First-principles data

Task: estimate the r2SCAN+rVV10 result for a single Ru adatom on a coherently strained Pd bilayer on a substrate of W(110) (remark: the added element's arrangement is assumed).
Answer: nearest-neighbour distance to Pd at the saddle point for the most facile hop 2.38 angstrom, z_TS − z_top(clean) for the lowest-barrier hop 1.60 angstrom, atoms-in-molecules (AIM) charge at the saddle point of the minimum-barrier hop 0.42 e and magnitude of the adatom's Hirshfeld spin moment at the transition state of the lowest-barrier hop 2.99 μ_B